{"formula": "Hf8Ru3Pt", "sg": "P4/mmm", "xc": "PET-OMat-S (machine-learned potential)", "lowest Γ-point phonon frequency excluding acoustic modes (imaginary reported as negative) [cm^-1]": 30.34}
{"formula": "Mo15Sn2Se19", "sg": "R-3c", "case": "ε_biax = -1% in the (0001) plane", "xc": "HSE06", "V/N [Å3/atom]": 21.9}
{"formula": "Zn8SeTe7", "sg": "Pmm2", "case": "under +3.6% shear between [100] and [001]", "xc": "PBEsol", "strong-absorption onset (α = 10 μm⁻¹) [eV]": 2.392, "reflectance (589 nm) [%]": 31.54, "optical constant n at 589 nm": 3.541, "k (589 nm)": 0.260, "optical constant n at 193 nm": 1.458}
{"formula": "ZrSiC2", "sg": "R3m", "xc": "SevenNet-0 (machine-learned potential)", "lowest Γ-point phonon frequency excluding acoustic modes (imaginary reported as negative) [cm^-1]": 32.47}
{"formula": "SbNO2Cl6", "sg": "Cmmm", "xc": "SevenNet-l3i5+D3(BJ) (machine-learned potential)", "ΔH_f [eV atom⁻¹]": -0.50}
{"formula": "Hf6NiAs2", "sg": "P-62m", "xc": "HSE06", "calculated band-gap energy [eV]": 0.00}
{"formula": "SrLa4Mg", "sg": "P4/mmm", "xc": "MACE-MPA-0 (machine-learned potential)", "C44 [GPa]": 22.11, "Poisson's ratio ν_H in the Hill approximation": 0.226, "speed of sound (longitudinal, polycrystalline) [km s⁻¹]": 3.224, "transverse wave speed c_T in a polycrystalline solid [km s⁻¹]": 1.919, "Debye temperature from elastic wave velocities [K]": 189.1}
{"formula": "Ti4TaCrGe4", "sg": "P3m1", "xc": "LDA", "average DOS within approximately ±0.2 eV of the Fermi level [states/eV per atom]": 0.846, "near-E_F spin polarization [%]": 2.29, "maximum local spin moment [μB]": 1.347}
{"formula": "RbMg4PAs2", "sg": "P4/mmm", "xc": "MACE-MPA-0 (machine-learned potential)", "polycrystalline shear modulus in the Voigt-Reuss-Hill approximation [GPa]": 14.43, "Young's modulus (Voigt–Reuss–Hill average) [GPa]": 36.06, "C11 [GPa]": 66.80, "C12 [GPa]": 16.49, "C13 [GPa]": 8.07, "C33 [GPa]": 32.58}
{"formula": "Ti2WCN2", "sg": "I4mm", "case": "under 8 GPa", "xc": "PBEsol", "average DOS within approximately ±0.4 eV of the Fermi level [states/eV per atom]": 0.399}
{"formula": "antiperovskite Ca3SnO", "sg": "Pm-3m", "case": "+1.5% biaxial strain in the (110) plane, other dimensions held", "xc": "PBEsol", "strain energy per atom [meV atom⁻¹]": 4.111, "mean in-plane normal stress in the tension-positive convention [GPa]": 2.136}
{"formula": "AuPbSeF", "sg": "P4/nmm", "xc": "HSE06", "remark": "doubtful: it includes the strain energy of another functional's geometry", "ΔH_f [eV atom⁻¹]": -0.96}